Zn$_2$Ag$_2$Ca (I4/mmm, #139), In-on-Ag substitution (InAg), 1/10 substitution | r²SCAN+D4+SOC | substitution energy: -0.33 eV